First-principles data

Formula; Space group; System; Functional; Remark; Result
InGaZnO₄ (amorphous); -; "O atom (bonded to 2 In and 1 Zn; 3.60 Å from the defect) at an O vacancy holding one H (charge +1; as H on metal; the missing O was bonded to 3 In and 1 Ga; nearest metals Ga at 1.9 Å, In at 2.2 Å, In at 2.4 Å, In at 2.6 Å and Ga at 3.6 Å)"; DFT-r2SCAN; "such values missed their lab check; a learned potential made the glass"; "¹⁷O C_Q 3.78 MHz; quadrupole asymmetry parameter η 0.73"
atom of boron in place of silicon at the coincidence boundary between Si-terminated (111) CoSi₂ and Ta-terminated (0001) TaN of the WC structure type; -; solute on an Si site, 1.2 Å from the interface, 0.86 nm²/solute, 7:12 matched surface cells, rotated 10.9°, TaN strained by -2.2%/-2.2%; DFT-r2SCAN; "not checked against measurements; an idealized interface, with no sites tried inside the TaN"; solute segregation energy, referenced to a substitutional site in bulk CoSi₂ (negative values favour segregation) -1.76 eV
loss of CH₃CH(CH₂)CH₃ from Ti(CH₃CH(CH₂)CH₃)I3* to form TiI₃* + CH₃CH(CH₂)CH₃* on γ-TiAl(110) (Al-terminated); -; -; r²SCAN+rVV10//rev-vdW-DF2; "the same calculation in rev-vdW-DF2 missed its lab check; the slab's lower magnetic state isn't used"; E_TS − E_IS, with the adsorbed reactant as initial state 0.39 eV
gaseous RuBr2; -; name: ruthenium dibromide; ωB97X-D3(BJ); -; "stockholder (Hirshfeld) charge on Ru 0.49 e; Hirshfeld charge q(Br) per atom -0.24 e; Hirshfeld spin population on the Ru atom 3.44; integrated spin density on each Br atom (Hirshfeld partitioning) 0.28"
amorphous InGaZnO_x (In/Ga/Zn molar ratio 4/2/3); -; "H atom (of a hydroxyl; nearest O at 0.997 and 1.74 Å; its O has In at 2.26 Å (which has 5 O), In at 2.27 Å (6 O), In at 2.31 Å (4 O)) at an O vacancy holding two H (charge +2; as one H on metal and a hydroxyl; the missing O was bonded to 3 In; nearest metals In at 2.0 Å, In at 2.2 Å, In at 2.2 Å, Ga at 3.0 Å and Zn at 3.1 Å)"; HSE06 on r²SCAN geometries; "such values missed their lab check, which had only other elements; a learned potential made the glass"; "²H C_Q 0.202 MHz; quadrupole asymmetry parameter η 0.07"
gaseous In(OSiH3); -; name: (siloxo)indium; binary-encounter-Bethe (BEB) theory on Hartree-Fock orbitals with an ωB97M-V threshold; not checked against measurements; "peak electron-impact TICS 9.44 Å²; electron energy E_max at peak ionization cross section 74 eV"
pristine W(110); -; "C atom (in C4H12N2Sn; bonded to 3 H and N; one of 4 alike) of reacted Sn(NMe2)4 (split into C4H12N2Sn (on W) and 2 × C2H6N (on W)), adsorbed at an areal density of 0.88/nm²"; r²SCAN ΔSCF on r²SCAN+rVV10 geometries; "not checked against measurements; other products may be lower; the hole is probably overscreened in this small cell; a charge-transfer final state, so the main line may lie higher"; "work-function-corrected C 1s binding energy shift (adsorbate-free surface Φ added) from C bonded to 3 H and N in tetrakis(dimethylamido)tin(IV) vapour 0.08 eV; final-state (screening) part of the C 1s shift (relative to C bonded to 3 H and N in gaseous Sn(NMe2)4, after adding the adsorbate-free surface's work function) -1.53 eV"
hexagonal LaMg₄Cu; P-62m, hexagonal; r2SCAN-optimized geometry; r²SCAN + SOC; -; v_F (Fermi-surface average) 4.17 ×10⁵ m/s
hexagonal Pd₂Si; P-62m, hexagonal; self-supporting film (orientation (11-20), thickness 0.65 nm), 10 atomic planes, asymmetric terminations, upper surface ending in Pd and cut 0.44 Å above the next Pd plane; PBEsol on rescaled r²SCAN geometries; not checked against measurements; "per-atom excess energy E_exc vs. bulk (0 K) 0.494 eV per atom; surface excess energy based on nominal area at 0 K 1.83 J/m2"
BaZrO₃ in its perovskite form; -; (001)-oriented film under 0% biaxial strain, space group I4/mcm, pseudocubic axes with a ≤ b, single domain, 0 K, constant strain; r²SCAN+rVV10 with PBEsol's Born charges and ε∞; "not checked against measurements; its symmetry isn't settled"; "effective dielectric constant perpendicular to the film plane over a ±1 MV/cm field range 48.2; out-of-plane induced polarization at 1 MV/cm 4.18 μC cm⁻²; energy density ∫E dP on charging to 1 MV/cm along the surface normal 2.07 J/cm³"
BaTiO₃ in its perovskite form; -; (001)-oriented film under -1% biaxial strain, monoclinic Cm phase, pseudocubic axes with a ≤ b; r²SCAN+rVV10; "not checked against measurements; functionals give different space groups"; "unit cell parameter a 3.966 Å; b-axis lattice constant 3.966 Å; c-axis lattice constant 4.067 Å; unit-cell volume per formula unit (V/Z) 63.96 Å3; average cation–anion–cation bond angle between linked octahedra 172.6 °; maximum deviation of the cell angles from 90° 0.1 °"
β-Si3N4; P63/m; Al on Si's site next to Si on N's site, charge +2, on the N site with 3 Si at 1.73 Å; DFT-r2SCAN; "such values missed their lab check; the frozen core may make Si's shifts 10 to 20% too large"; "initial-state Si 2p core-level binding energy shift relative to the pristine crystal for an atom 3.2 Å from the defect center (higher value of 2 inequivalent site types at that distance) 0.96 eV; defect-induced change in the 2p binding energy of one silicon atom 3.3 Å from the center of the defect (initial-state model, relative to the perfect crystal) 0.65 eV; initial-state Si 2p core-level binding-energy shift relative to the perfect crystal (single atom 4.1 Å from the defect center, lower value of the 2 inequivalent sites at that distance) 1.22 eV; initial-state Si 2p core-level binding energy shift relative to the pristine crystal for an atom 4.1 Å from the defect center (higher value of 2 inequivalent site types at that distance) 1.34 eV"
interstitial hydrogen in amorphous gallium zinc oxide (Ga:Zn = 1:1); -; 162-atom supercell, sample 4; DD-PBE0 + transition-state theory with r²SCAN prefactors; "a learned potential made the glass; the activation energy is too high, to judge by measurements"; "E_a of defect diffusion in charge state +1, 100–400 °C 1.29 eV; log10 of the diffusion prefactor in cm²/s (charge +1, 100 to 400 °C) -1.2"
gas-phase reaction RhCp(C2Me2)(CO) → RhCp(CO) + butyne; -; C2Me2: 2-butyne, butyne: 2-butyne; PBE0-D3(BJ); -; "shortest Rh-C distance to the leaving ligand in the reactant 2.102 Å; longest Rh-C contact to the leaving ligand before dissociation, in the reactant 2.108 Å; sum of Wiberg-Mayer bond orders to the leaving ligand 0.95; net Bader charge on the leaving group in the reactant -0.07 e; non-ZPE-corrected dissociation energy to fragments in their unrelaxed geometries 263 kJ mol⁻¹"
surface reaction CH₃CH(CH₃)NCCHN_ads → CH₃C(CH₃)NCCHN_ads + H_ads on CoAl(110), Al/Co termination; -; -; rev-vdW-DF2; this method missed its lab check; E_TS − E_IS, with the adsorbed reactant as initial state 0.79 eV
tetragonal (P42/nmc) Hf0.5Zr0.5O2 with N on 1.56% of the anion sites and F on 1.56% of the anion sites; -; fully relaxed Hf₁₆Zr₁₆O₆₂NF supercell, one special quasi-random structure; r²SCAN+rVV10; not checked against measurements; ε_∞ (mean) 4.94
pristine Mo(110); -; ordered monolayer of the sulfonic acid C12H26O3S (R-SO3H → RSO3* + ½ H2, R = dodecyl), areal density 3.58 nm⁻², 1-molecule supercell; rev-vdW-DF2; "this kind of calculation missed its lab check; such tilts were far too large"; off-normal tilt of the molecular chains 52 °
gas-phase ion-pair formation e⁻ + MgCl(NHtBu) → Mg(NHtBu)⁺ (rearranged) + Cl⁻ + e⁻; -; -; r²SCAN-D4//ωB97X-D3(BJ); not checked against measurements; thermochemical threshold E_th(0 K) 7.90 eV
polar orthorhombic (Pca21) HfO₂ with Sc on 3.12% of the cation sites and Ta on 3.12% of the cation sites; -; unstressed, one Hf₃₀ScTaO₆₄ SQS, +P to −P along the lowest unconstrained path located, 32 f.u. switched; DFT (LDA); not checked against measurements; energy barrier for polarization reversal 57.5 meV per formula unit
asymmetric 53° grain boundary (12 -10 -2 3)/(-4 -6 10 13) in hcp Ru; -; -; DFT-r2SCAN; -; radius of the largest sphere containing no nuclei 2.17 Å
La on Si's site in a stack of amorphous SiO2 between W(110) electrodes with 1.8 more O per nm²; -; 3.0 Å from the electrode's outer plane at interface 1, at a site bonded to 4 O, 8.8×10¹³ per cm²; DFT-r2SCAN; "one site in one model; the defect moves or rebonds away from this site; includes another atom's leaving its site"; "number of electrons transferred from the defect to the electrode (Bader) -0.41; closest-neighbor bond length of the La atom, to O 2.2 Å; q_B(La), the net Bader charge 2.14 e"
Lu adatom on a C15 Al₂Lu(100) slab terminated by Lu atoms; -; most stable termination, unreconstructed; r²SCAN + transition-state theory with r²SCAN vibrations; "this method missed its lab check on pure metals' adatoms; its lowest form is Lu on Al's site plus Al adatom; uses lower magnetic states in which it wasn't relaxed; this ideal face wouldn't be stable in equilibrium"; "base-10 logarithm of the defect's surface diffusion coefficient in cm²/s along the slower of two perpendicular axes at 300 °C -14.9; log₁₀(δD_s in cm³/s) at 100 °C (slower of two orthogonal surface directions, stoichiometric crystal) -35.7; log₁₀(δD_s in cm³/s) at 300 °C (slower of two orthogonal surface directions, stoichiometric crystal) -26.7; log₁₀(δD_s in cm³/s) at 400 °C (slower of two orthogonal surface directions, stoichiometric crystal) -24.2"
amorphous In-Ga-Zn oxide (In:Ga:Zn = 1:3:6); -; "O atom (neighbours Ga at 1.86 Å (which has 3 O), Zn at 1.89 Å (4 O), In at 2.11 Å (5 O); 2.93 Å from the defect) at an O vacancy (charge +1; the missing O was bonded to 1 Ga and 3 Zn; nearest metals Ga at 1.7 Å, Zn at 2.1 Å, Zn at 2.4 Å, Zn at 2.7 Å and Zn at 3.3 Å)"; DFT-r2SCAN; "a learned potential made the glass; this form is never the stable one in HSE06"; "local s spin magnetization inside the PAW sphere 0.007 electrons; p-orbital spin population in the atom's PAW sphere 0.035 electrons"
H at the Cu(111)/C-terminated 3C-SiC(-1-1-1) coincidence interface; -; most stable interstitial site, 0.72 nm² per solute atom, 13:9 coincidence of surface unit cells, 13.9° in-plane rotation, strain in SiC of -1.4% and -1.4%; DFT-r2SCAN; "not checked against measurements; an idealized interface, with no sites tried inside the SiC"; segregation energy relative to an interstitial site in bulk Cu (negative = favorable segregation) -0.19 eV